Simulation summary

## In5SbSe2Te7 [P3m1, No. 156]
DFT (LDA) results
density of states within about 0.4 eV of the Fermi energy: 0.352 states/eV per atom

## TiSiO4 [P21/c]
DFT-PBEsol results
harmonic average of the effective mass of holes over crystal directions: 1.692 m_0

## Zr2HfPb3Se9 [P3m1, No. 156], under 1 GPa pressure
B3LYP results
computed direct gap Eg,dir: 1.448 eV

## TiSrO3 [Amm2, No. 38], ε_[100] = +1.6%, uniaxial
DFT-PBEsol results
remark: doubtful: the cell may not be fully relaxed
minimum first-shell distance around Ti: 1.911 angstrom
d_max from Ti to its first coordination shell: 1.978 angstrom

## Ge2SSe [R3m]
MACE-MPA-0 (machine-learned potential) results
bulk modulus: 39 GPa

## BiNaSe2 [R-3m, No. 166]
SevenNet-l3i5+D3(BJ) (machine-learned potential) results
bulk modulus: 39 GPa

## CoRuSi4 [R-3m, No. 166]
DFT-r2SCAN results
density of states within about 0.2 eV of the Fermi energy: 0.341 states/eV per atom

## ZnLiPSe4 [I-4, No. 82], at the lattice parameters of LiZnPS4
BLYP results
harmonic average of the effective mass of holes over crystal directions: 0.544 m_0

## C5SnN8 [I-4, No. 82], under 6 GPa pressure
PBE0@PBE results
computed direct gap Eg,dir: 3.031 eV

## Ga8P3As2Sb3 [Pm, No. 6], +1.2% biaxial strain parallel to (100)
SevenNet-0 (machine-learned potential) results
cell volume per atom: 24.8 Å3/atom

## BiCd3SbAs2 [P-6m2, No. 187]
PET-OMat-S (machine-learned potential) results
remark: without LO-TO splitting
ω_max(Γ): 223 cm-1

## 3C-GeC
MACE-MPA-0 (machine-learned potential) results
energy relative to the P63mc phase: -11.38 meV/atom

## CsCl-type AlCo
DFT (LDA) results
density of states within about 0.2 eV of the Fermi energy: 0.392 states/eV per atom
Fermi-surface average of vF: 3.082 10⁵ m/s
Voigt–Reuss–Hill shear modulus: 123.7 GPa
Hill Young's modulus EH: 309.5 GPa
elastic stiffness constant C11: 322.7 GPa
elastic stiffness constant C12: 150.0 GPa
measured: Young's modulus = 300 GPa (B2, 250 K)

## Sn2Ge3Si7 [Cm, No. 8], ε_[001] = +1.5%, uniaxial
DFT-PBEsol results
density of states within about 0.4 eV of the Fermi energy: 0.194 states/eV per atom
elastic strain energy: 2.029 meV/atom
uniaxial stress (tension positive): 1.951 GPa

## TiGeSi [P2, No. 3]
PET-OMat-S (machine-learned potential) results
cell volume per atom: 15.2 Å3/atom

## AgCuAl2 [P-6m2], -1.5% biaxial strain in the (0001) plane, other dimensions held
DFT-PBE results
density of states within about 0.2 eV of the Fermi energy: 0.229 states/eV per atom
avg. in-plane stress (+ = tension): -3.893 GPa

## SnO [Pmn2_1, No. 31], ε_[001] = -1%, uniaxial
revPBE+D3(BJ) results
remark: doubtful: it relaxed to a cell whose proportions differ from the given one's by over 8%
electron band mass: 0.27 m_0

## AlAg [R-3m, No. 166]
PW91 results
density of states within about 0.2 eV of the Fermi energy: 0.347 states/eV per atom

## WZrN2 [P-3m1, No. 164]
DFT-PBE results
density of states within about 0.2 eV of the Fermi energy: 0.283 states/eV per atom
Fermi-surface average of vF: 3.952 10⁵ m/s

## RbK5Cl6 [C2/m]
DFT-PBEsol results
electron band mass: 0.43 m_0

## Zr2SrBaS6 [P-6m2, No. 187], under 2 GPa pressure
PET-MAD-S 1.6 (machine-learned potential) results
cell volume per atom: 24.1 Å3/atom

## GeSi2O6 [C2, No. 5]
MACE-MPA-0 (machine-learned potential) results
formation energy per atom: -2.57 eV per atom

## RhCo [R-3m], at 4.5 GPa
DFT-PBEsol results
density of states within about 0.2 eV of the Fermi energy: 1.496 states/eV per atom
Fermi-surface average of vF: 3.648 10⁵ m/s
near-EF spin polarization: -15.61 %
maximum local spin moment: 1.750 Bohr magnetons

## Al3PAsSb [P3m1, No. 156]
DFT (LDA) results
computed Eg: 0.52 eV